Q: What does BEEF-vdW give for Hf₂PdAg (No. 225)?
A: The formation energy is -0.19 eV per atom.

Task: estimate the DFT-PBEsol result for RbKPdBr₂Cl₂ (No. 10).
Answer: formation energy -1.36 eV per atom

Q: What does DFT-PBEsol give for Ga₃AlBAs₅ (No. 160)?
A: The formation energy is -0.15 eV per atom.

Task: estimate the BLYP+D3 result for Au₂GaAlO₄ (No. 51).
Answer: formation energy -1.74 eV per atom

Task: estimate the PET-MAD-S 1.6 (machine-learned potential) result for LiZrIrSn (No. 216).
Answer: formation energy -0.73 eV per atom

Q: What does DFT (LDA) give for ZrCu3S4 (P-43m)?
A: The formation energy is -0.65 eV per atom.

Q: What does DFT (r2SCAN) give for TaMoSi₃C₅ (No. 160)?
A: The formation energy is 0.04 eV per atom.

Q: What does PET-MAD-S 1.6 (machine-learned potential) give for LiHfIrGe (No. 216)?
A: The formation energy is -0.69 eV per atom.

Q: What does DFT-PBEsol give for Sr₄TeSI₂ (No. 10)?
A: The formation energy is -1.65 eV per atom.

Q: What does DFT-PBEsol give for La2Ag3Ga (Cm)?
A: The formation energy is -0.39 eV per atom.

Q: What does TM give for InGa (Fd-3m)?
A: The formation energy is 0.07 eV per atom.

Task: estimate the DFT (r2SCAN) result for RuGe₂ (No. 140).
Answer: formation energy -0.08 eV per atom